Relaxed structures from a DFT study of C on N's site at the threading edge (a-type) dislocation in AlN (P63mc)

They can include metastable forms and reference structures, such as a clean host or a free molecule. Learned potentials proposed many of the starting structures, and made any amorphous part.

The defect in the dipole's cell (Al340CN339, charge -1), relaxed in r2SCAN:
680
Lattice="26.4386 0 -0.0002 1.6211 26.9622 -0.0001 0 0 9.9566" pbc="T T T"
Al 23.542 18.856 0.064
N 8.986 9.063 1.826
N 18.909 0.215 1.897
N 22.18 0.181 1.897
N 25.473 0.258 1.898
N 2.36 0.415 1.898
N 15.609 0.358 1.899
N 12.287 0.55 1.9
N 5.688 0.584 1.9
N 8.988 0.652 1.901
N 20.563 2.834 1.895
N 23.803 2.842 1.895
N 0.635 2.934 1.898
N 17.315 2.911 1.897
N 3.951 3.096 1.9
N 14.023 3.071 1.9
N 7.315 3.3 1.903
N 10.67 3.288 1.903
N 19.002 5.524 1.894
N 22.186 5.484 1.892
N 25.378 5.524 1.894
N 2.164 5.646 1.9
N 15.796 5.643 1.899
N 5.458 5.862 1.909
N 12.519 5.854 1.908
N 8.983 6.247 1.935
N 20.659 8.186 1.884
N 23.727 8.181 1.885
N 17.613 8.288 1.885
N 26.782 8.276 1.886
N 3.339 8.466 1.883
N 14.628 8.474 1.883
N 11.757 8.75 1.861
N 6.212 8.754 1.861
N 22.196 10.872 1.874
N 25.184 10.932 1.877
N 19.213 10.952 1.876
N 1.688 11.128 1.88
N 16.277 11.152 1.88
N 4.592 11.378 1.876
N 13.374 11.386 1.875
N 7.488 11.625 1.862
N 10.482 11.626 1.862
N 20.722 13.595 1.861
N 23.677 13.575 1.862
N 17.818 13.829 1.874
N 26.588 13.787 1.875
N 3.058 14.034 1.879
N 14.906 14.055 1.878
N 5.988 14.244 1.875
N 8.984 14.317 1.873
N 11.979 14.251 1.874
N 22.204 16.194 1.857
N 25.064 16.429 1.858
N 19.352 16.49 1.854
N 1.519 16.695 1.879
N 16.444 16.731 1.876
N 4.465 16.888 1.88
N 13.496 16.905 1.879
N 7.469 16.989 1.88
N 10.494 16.994 1.879
N 23.524 19.115 1.89
N 20.922 19.173 1.877
N 26.318 19.34 1.876
N 18.076 19.393 1.871
N 2.846 19.519 1.883
N 5.894 19.633 1.885
N 15.102 19.552 1.88
N 8.977 19.679 1.885
N 12.058 19.65 1.884
N 23.91 21.832 1.892
N 20.365 21.885 1.894
N 27.306 22.039 1.894
N 17.016 22.104 1.892
N 4.147 22.206 1.893
N 7.37 22.304 1.892
N 10.57 22.322 1.891
N 13.772 22.255 1.891
N 22.155 24.48 1.897
N 25.484 24.537 1.9
N 18.824 24.609 1.899
N 2.388 24.71 1.896
N 15.501 24.803 1.896
N 5.697 24.87 1.896
N 12.223 24.935 1.896
N 8.969 24.957 1.896
Al 22.196 17.951 2.408
Al 22.181 20.664 2.371
Al 18.625 21.133 2.438
Al 25.692 21.064 2.439
Al 18.926 2.018 2.474
Al 22.182 1.982 2.474
Al 25.452 2.056 2.476
Al 2.321 2.208 2.477
Al 15.643 2.158 2.475
Al 5.66 2.388 2.478
Al 12.318 2.357 2.477
Al 8.991 2.468 2.477
Al 20.585 4.63 2.478
Al 23.788 4.637 2.478
Al 0.575 4.727 2.48
Al 17.375 4.708 2.479
Al 3.848 4.886 2.483
Al 14.122 4.865 2.482
Al 7.212 5.094 2.501
Al 10.777 5.081 2.503
Al 19.104 7.32 2.482
Al 22.191 7.279 2.481
Al 25.284 7.319 2.482
Al 1.912 7.438 2.486
Al 16.051 7.438 2.484
Al 4.907 7.629 2.488
Al 13.065 7.625 2.487
Al 7.729 7.935 2.496
Al 10.24 7.929 2.495
Al 20.683 9.978 2.479
Al 23.705 9.972 2.48
Al 17.688 10.086 2.481
Al 26.71 10.071 2.482
Al 3.222 10.267 2.481
Al 14.747 10.278 2.48
Al 6.122 10.531 2.478
Al 11.848 10.53 2.477
Al 8.985 10.763 2.477
Al 19.215 12.74 2.475
Al 22.194 12.654 2.474
Al 25.182 12.717 2.478
Al 1.673 12.927 2.479
Al 16.298 12.956 2.475
Al 4.583 13.169 2.479
Al 13.386 13.179 2.478
Al 7.502 13.378 2.481
Al 10.468 13.38 2.481
Al 23.687 15.341 2.468
Al 20.707 15.366 2.463
Al 17.834 15.632 2.466
Al 26.58 15.581 2.474
Al 3.045 15.83 2.478
Al 14.923 15.853 2.476
Al 5.991 16.02 2.481
Al 11.976 16.029 2.48
Al 8.983 16.089 2.481
Al 24.989 18.207 2.479
Al 19.435 18.284 2.452
Al 1.413 18.49 2.478
Al 16.547 18.53 2.473
Al 4.398 18.674 2.479
Al 13.557 18.693 2.476
Al 7.446 18.771 2.478
Al 10.512 18.777 2.478
Al 2.56 21.289 2.466
Al 15.351 21.328 2.464
Al 5.784 21.415 2.472
Al 12.153 21.434 2.472
Al 8.974 21.464 2.474
Al 23.825 23.626 2.457
Al 20.468 23.666 2.457
Al 27.193 23.82 2.468
Al 17.122 23.889 2.466
Al 4.076 23.99 2.472
Al 13.835 24.043 2.471
Al 7.35 24.093 2.474
Al 10.591 24.112 2.474
Al 22.159 26.292 2.468
Al 25.457 26.341 2.47
Al 18.857 26.409 2.47
Al 2.347 26.5 2.474
Al 15.537 26.601 2.472
Al 5.674 26.664 2.474
Al 12.241 26.736 2.474
Al 8.97 26.757 2.474
N 7.698 7.843 4.348
N 10.271 7.838 4.348
N 8.985 10.732 4.335
N 20.687 15.336 4.336
N 23.703 15.314 4.338
N 22.199 17.899 4.276
N 19.421 18.234 4.332
N 24.992 18.164 4.346
N 18.924 2.041 4.386
N 22.183 2.006 4.385
N 25.455 2.082 4.385
N 2.324 2.238 4.388
N 15.639 2.184 4.388
N 5.665 2.417 4.393
N 12.311 2.384 4.393
N 8.99 2.492 4.393
N 20.586 4.644 4.382
N 0.573 4.745 4.384
N 17.378 4.722 4.384
N 23.789 4.652 4.382
N 3.845 4.907 4.389
N 14.125 4.884 4.389
N 7.227 5.125 4.397
N 10.758 5.114 4.397
N 19.108 7.317 4.373
N 22.191 7.279 4.374
N 25.28 7.319 4.374
N 1.898 7.43 4.373
N 16.064 7.426 4.373
N 4.876 7.603 4.367
N 13.096 7.597 4.368
N 20.68 9.966 4.367
N 23.708 9.962 4.367
N 17.681 10.067 4.368
N 26.717 10.056 4.369
N 3.229 10.245 4.37
N 14.74 10.254 4.369
N 6.126 10.501 4.359
N 11.843 10.499 4.36
N 22.193 12.637 4.357
N 19.199 12.717 4.36
N 25.195 12.697 4.362
N 1.69 12.903 4.368
N 16.279 12.928 4.366
N 4.599 13.146 4.367
N 13.37 13.155 4.366
N 7.51 13.358 4.358
N 10.459 13.359 4.357
N 17.811 15.599 4.358
N 26.598 15.554 4.362
N 3.059 15.809 4.369
N 14.907 15.831 4.367
N 5.999 16.006 4.368
N 11.966 16.013 4.367
N 8.983 16.078 4.366
N 1.406 18.473 4.371
N 16.546 18.51 4.367
N 4.396 18.667 4.375
N 13.556 18.684 4.373
N 7.445 18.769 4.374
N 10.51 18.774 4.374
N 22.173 20.742 4.399
N 18.622 21.136 4.382
N 25.69 21.075 4.388
N 2.555 21.301 4.386
N 15.353 21.336 4.382
N 5.782 21.427 4.383
N 12.154 21.444 4.381
N 8.973 21.475 4.381
N 20.469 23.702 4.384
N 23.829 23.656 4.386
N 17.118 23.915 4.383
N 27.197 23.851 4.385
N 4.079 24.017 4.385
N 7.352 24.115 4.384
N 10.59 24.132 4.384
N 13.832 24.065 4.384
N 22.159 26.319 4.387
N 18.853 26.438 4.387
N 25.461 26.37 4.387
N 2.352 26.533 4.386
N 15.53 26.63 4.387
N 5.679 26.694 4.388
N 8.971 26.782 4.388
N 12.237 26.76 4.388
Al 5.443 5.871 4.943
Al 12.534 5.86 4.942
Al 8.983 6.304 4.865
Al 8.986 9.004 4.947
Al 22.2 16.196 4.924
Al 20.959 19.059 4.934
Al 18.908 0.234 4.961
Al 22.18 0.201 4.961
Al 25.473 0.284 4.962
Al 2.36 0.444 4.963
Al 15.608 0.379 4.961
Al 5.689 0.608 4.962
Al 12.287 0.57 4.961
Al 8.989 0.671 4.961
Al 17.316 2.929 4.962
Al 20.563 2.851 4.963
Al 23.803 2.861 4.963
Al 0.634 2.958 4.963
Al 3.949 3.122 4.961
Al 14.024 3.092 4.96
Al 7.315 3.325 4.955
Al 10.67 3.312 4.955
Al 19.007 5.534 4.963
Al 22.186 5.495 4.964
Al 25.373 5.537 4.963
Al 2.153 5.658 4.959
Al 15.808 5.651 4.959
Al 20.66 8.187 4.966
Al 23.725 8.184 4.967
Al 17.618 8.283 4.967
Al 26.777 8.274 4.968
Al 3.332 8.453 4.968
Al 14.636 8.458 4.967
Al 6.215 8.719 4.96
Al 11.755 8.714 4.96
Al 19.207 10.945 4.967
Al 22.195 10.871 4.967
Al 25.188 10.928 4.969
Al 1.696 11.113 4.968
Al 16.269 11.134 4.966
Al 4.603 11.357 4.967
Al 13.365 11.364 4.966
Al 7.499 11.598 4.966
Al 10.471 11.598 4.965
Al 20.716 13.592 4.965
Al 23.679 13.573 4.967
Al 17.806 13.81 4.962
Al 26.598 13.772 4.966
Al 3.07 14.015 4.968
Al 14.895 14.034 4.966
Al 5.999 14.225 4.969
Al 11.968 14.232 4.968
Al 8.984 14.303 4.968
Al 25.063 16.4 4.971
Al 19.345 16.46 4.961
Al 1.518 16.675 4.97
Al 16.443 16.71 4.965
Al 4.468 16.874 4.972
Al 13.493 16.89 4.969
Al 7.47 16.98 4.971
Al 10.493 16.985 4.97
Al 23.472 18.999 4.953
Al 26.268 19.312 4.98
Al 18.12 19.359 4.969
Al 2.821 19.509 4.973
Al 15.123 19.54 4.97
Al 5.885 19.632 4.971
Al 12.065 19.647 4.97
Al 8.977 19.679 4.97
Al 23.911 21.847 4.987
Al 20.361 21.899 4.979
Al 17.031 22.113 4.961
Al 27.294 22.055 4.966
Al 4.139 22.221 4.967
Al 7.368 22.317 4.967
Al 10.573 22.333 4.966
Al 13.781 22.264 4.964
Al 22.155 24.495 4.96
Al 18.827 24.623 4.96
Al 25.481 24.558 4.962
Al 2.385 24.735 4.964
Al 15.505 24.821 4.962
Al 5.697 24.893 4.965
Al 8.97 24.975 4.964
Al 12.225 24.951 4.963
N 11.757 8.75 6.839
N 6.212 8.754 6.839
N 8.986 9.063 6.804
N 7.488 11.625 6.841
N 10.482 11.626 6.84
N 20.725 13.607 6.839
N 23.674 13.588 6.84
N 22.204 16.217 6.765
N 25.06 16.437 6.848
N 19.351 16.494 6.846
N 23.507 19.134 6.786
N 20.918 19.162 6.778
N 18.083 19.389 6.848
N 18.909 0.215 6.875
N 22.18 0.181 6.875
N 25.473 0.26 6.876
N 2.36 0.415 6.876
N 15.609 0.357 6.876
N 12.287 0.55 6.878
N 5.688 0.584 6.878
N 8.988 0.652 6.88
N 20.562 2.834 6.873
N 23.803 2.842 6.874
N 0.635 2.934 6.876
N 17.315 2.912 6.875
N 3.951 3.097 6.878
N 14.023 3.071 6.878
N 7.315 3.3 6.881
N 10.67 3.287 6.881
N 19.002 5.524 6.872
N 22.186 5.484 6.871
N 25.378 5.525 6.872
N 2.164 5.646 6.878
N 15.796 5.643 6.878
N 5.458 5.862 6.887
N 12.52 5.854 6.886
N 8.983 6.247 6.913
N 20.659 8.187 6.862
N 23.727 8.182 6.862
N 17.614 8.289 6.863
N 26.781 8.278 6.864
N 3.339 8.467 6.862
N 14.628 8.475 6.862
N 22.196 10.876 6.851
N 25.182 10.937 6.854
N 19.214 10.956 6.854
N 1.688 11.129 6.859
N 16.277 11.152 6.858
N 4.592 11.379 6.854
N 13.374 11.386 6.853
N 17.818 13.831 6.853
N 26.588 13.791 6.853
N 3.058 14.034 6.858
N 14.906 14.055 6.856
N 5.987 14.244 6.853
N 8.984 14.317 6.852
N 11.979 14.251 6.853
N 1.517 16.694 6.858
N 16.445 16.729 6.854
N 4.464 16.888 6.859
N 13.497 16.904 6.857
N 7.469 16.989 6.858
N 10.494 16.994 6.858
N 26.308 19.34 6.856
N 2.84 19.517 6.859
N 5.892 19.633 6.862
N 15.105 19.55 6.857
N 8.977 19.679 6.863
N 12.058 19.65 6.861
N 23.927 21.844 6.883
N 20.359 21.883 6.863
N 27.309 22.04 6.873
N 17.014 22.104 6.868
N 4.147 22.205 6.871
N 7.37 22.304 6.87
N 10.57 22.322 6.87
N 13.772 22.254 6.869
N 22.156 24.48 6.876
N 25.486 24.542 6.877
N 18.824 24.608 6.874
N 2.388 24.71 6.874
N 15.501 24.803 6.873
N 5.697 24.87 6.874
N 12.223 24.935 6.874
N 8.969 24.957 6.874
Al 20.726 15.386 7.446
Al 23.667 15.361 7.449
Al 22.205 17.968 7.396
Al 24.952 18.226 7.45
Al 22.144 20.666 7.368
Al 18.615 21.132 7.426
Al 25.695 21.066 7.428
Al 2.56 21.287 7.445
Al 15.35 21.327 7.444
Al 23.829 23.633 7.443
Al 20.467 23.668 7.439
Al 27.194 23.822 7.446
Al 17.121 23.889 7.444
Al 4.076 23.99 7.45
Al 13.835 24.043 7.449
Al 22.159 26.293 7.447
Al 25.459 26.343 7.45
Al 18.857 26.409 7.449
Al 18.926 2.018 7.453
Al 22.182 1.983 7.453
Al 25.452 2.057 7.454
Al 2.321 2.208 7.455
Al 15.643 2.158 7.454
Al 5.66 2.388 7.456
Al 12.318 2.357 7.455
Al 8.991 2.468 7.455
Al 20.585 4.63 7.456
Al 23.788 4.638 7.457
Al 0.575 4.727 7.458
Al 17.375 4.708 7.457
Al 3.848 4.886 7.461
Al 14.123 4.865 7.46
Al 7.212 5.094 7.479
Al 10.777 5.081 7.481
Al 19.104 7.321 7.46
Al 22.191 7.28 7.459
Al 25.283 7.32 7.46
Al 1.911 7.439 7.464
Al 16.051 7.438 7.463
Al 4.907 7.629 7.466
Al 13.066 7.625 7.465
Al 7.729 7.935 7.474
Al 10.24 7.93 7.473
Al 20.684 9.98 7.457
Al 23.705 9.974 7.457
Al 17.689 10.088 7.459
Al 26.709 10.073 7.46
Al 3.222 10.267 7.46
Al 14.747 10.278 7.458
Al 6.121 10.531 7.457
Al 11.848 10.53 7.456
Al 8.985 10.763 7.455
Al 19.218 12.746 7.454
Al 22.194 12.659 7.45
Al 25.178 12.724 7.455
Al 1.671 12.928 7.457
Al 16.298 12.956 7.455
Al 4.583 13.169 7.458
Al 13.386 13.179 7.456
Al 7.502 13.378 7.46
Al 10.468 13.38 7.459
Al 17.835 15.632 7.455
Al 26.576 15.584 7.456
Al 3.044 15.83 7.458
Al 14.924 15.853 7.455
Al 5.99 16.02 7.459
Al 11.976 16.028 7.458
Al 8.983 16.089 7.459
Al 19.454 18.293 7.451
Al 1.405 18.49 7.457
Al 16.551 18.529 7.453
Al 4.395 18.674 7.456
Al 13.559 18.693 7.454
Al 7.445 18.771 7.456
Al 10.512 18.777 7.456
Al 5.784 21.415 7.451
Al 12.153 21.434 7.45
Al 8.974 21.464 7.452
Al 7.35 24.093 7.452
Al 10.591 24.112 7.452
Al 2.347 26.501 7.452
Al 15.536 26.601 7.45
Al 5.674 26.664 7.452
Al 12.241 26.736 7.452
Al 8.97 26.757 7.452
N 4.876 7.603 9.345
N 13.096 7.597 9.346
N 7.698 7.843 9.326
N 10.271 7.838 9.327
N 20.679 9.961 9.345
N 23.709 9.957 9.345
N 17.679 10.064 9.346
N 26.72 10.051 9.347
N 3.23 10.244 9.348
N 14.741 10.255 9.348
N 6.127 10.501 9.338
N 11.844 10.499 9.338
N 8.985 10.733 9.313
N 22.194 12.622 9.334
N 19.195 12.707 9.337
N 25.202 12.684 9.339
N 1.694 12.899 9.346
N 16.281 12.931 9.346
N 4.6 13.146 9.345
N 13.371 13.155 9.345
N 7.51 13.357 9.336
N 10.46 13.359 9.336
N 20.69 15.305 9.319
N 23.706 15.278 9.321
N 26.608 15.543 9.34
N 17.821 15.607 9.34
N 3.062 15.809 9.348
N 14.911 15.832 9.347
N 6.001 16.006 9.346
N 11.967 16.013 9.345
N 8.984 16.078 9.345
C 22.202 17.891 9.268
N 25.07 18.151 9.324
N 19.399 18.271 9.327
N 1.434 18.475 9.348
N 16.534 18.515 9.345
N 18.924 2.042 9.364
N 22.184 2.007 9.363
N 25.456 2.083 9.364
N 2.324 2.239 9.366
N 15.638 2.186 9.366
N 5.665 2.417 9.371
N 12.31 2.385 9.371
N 8.99 2.493 9.371
N 20.586 4.643 9.36
N 0.573 4.744 9.362
N 17.377 4.722 9.362
N 23.789 4.652 9.36
N 3.845 4.907 9.367
N 14.125 4.884 9.367
N 7.227 5.125 9.375
N 10.757 5.115 9.375
N 19.107 7.315 9.352
N 22.191 7.277 9.352
N 25.281 7.317 9.352
N 1.899 7.428 9.351
N 16.064 7.425 9.351
N 4.405 18.668 9.352
N 13.551 18.685 9.35
N 7.448 18.769 9.352
N 10.51 18.774 9.352
N 22.054 20.9 9.377
N 25.691 21.077 9.372
N 18.61 21.155 9.363
N 2.556 21.303 9.365
N 15.35 21.34 9.361
N 5.783 21.428 9.361
N 12.153 21.445 9.359
N 8.973 21.475 9.359
N 20.456 23.728 9.361
N 23.828 23.669 9.367
N 17.113 23.923 9.361
N 27.197 23.854 9.363
N 4.08 24.018 9.363
N 7.352 24.116 9.363
N 10.59 24.132 9.362
N 13.831 24.067 9.362
N 22.159 26.326 9.365
N 18.849 26.444 9.365
N 25.462 26.372 9.366
N 2.352 26.534 9.365
N 15.528 26.632 9.366
N 5.679 26.695 9.366
N 8.971 26.782 9.366
N 12.237 26.761 9.366
Al 8.983 6.304 9.843
Al 18.906 0.235 9.938
Al 22.18 0.202 9.939
Al 25.473 0.284 9.941
Al 2.36 0.444 9.942
Al 15.607 0.381 9.939
Al 5.689 0.608 9.941
Al 12.286 0.571 9.939
Al 8.988 0.672 9.939
Al 17.315 2.93 9.94
Al 20.563 2.851 9.941
Al 23.803 2.861 9.941
Al 0.634 2.957 9.941
Al 3.95 3.122 9.94
Al 14.023 3.093 9.939
Al 7.315 3.325 9.933
Al 10.669 3.312 9.933
Al 19.007 5.533 9.941
Al 22.186 5.494 9.942
Al 25.373 5.536 9.941
Al 2.153 5.657 9.938
Al 15.807 5.651 9.937
Al 5.444 5.87 9.921
Al 12.534 5.86 9.921
Al 20.659 8.184 9.945
Al 23.726 8.18 9.945
Al 17.617 8.281 9.945
Al 26.779 8.271 9.946
Al 3.332 8.452 9.946
Al 14.636 8.459 9.945
Al 6.216 8.719 9.938
Al 11.755 8.714 9.938
Al 8.986 9.004 9.925
Al 19.206 10.94 9.945
Al 22.195 10.862 9.945
Al 25.19 10.92 9.947
Al 1.697 11.111 9.946
Al 16.27 11.136 9.944
Al 4.603 11.357 9.945
Al 13.365 11.364 9.944
Al 7.499 11.598 9.944
Al 10.472 11.598 9.944
Al 20.714 13.574 9.941
Al 23.682 13.551 9.943
Al 17.813 13.816 9.939
Al 26.6 13.765 9.943
Al 3.07 14.014 9.946
Al 14.897 14.036 9.944
Al 5.999 14.225 9.947
Al 11.969 14.232 9.946
Al 8.985 14.303 9.946
Al 22.204 16.175 9.938
Al 25.064 16.382 9.93
Al 19.374 16.481 9.921
Al 1.52 16.677 9.945
Al 16.45 16.715 9.942
Al 4.47 16.874 9.949
Al 13.495 16.89 9.947
Al 7.471 16.98 9.949
Al 10.494 16.985 9.948
Al 18.103 19.38 9.945
Al 15.116 19.543 9.948
Al 5.89 19.633 9.95
Al 12.063 19.648 9.948
Al 8.978 19.68 9.948
Al 23.857 21.846 9.944
Al 20.395 21.912 9.947
Al 17.03 22.122 9.94
Al 27.29 22.06 9.943
Al 4.14 22.223 9.945
Al 7.369 22.318 9.945
Al 10.573 22.333 9.944
Al 13.78 22.266 9.943
Al 22.15 24.501 9.935
Al 18.825 24.629 9.939
Al 25.478 24.557 9.94
Al 2.385 24.736 9.942
Al 15.503 24.824 9.94
Al 5.698 24.893 9.943
Al 8.97 24.976 9.942
Al 12.225 24.952 9.941
Al 20.974 19.082 9.951
Al 26.304 19.322 9.952
Al 2.836 19.512 9.952
